First-principles data

formula & space group & theory & remark & excess enthalpy over a mechanical mixture of P4/mmm ScV₄N₅ and P4/mmm ScNi₄N₅ [meV/atom] \\
\hline
Ni₂V₂ScN₅ & Cmmm & DFT (PBEsol) & doubtful: the cell and its end members may not have kept one structure & -82.48 \\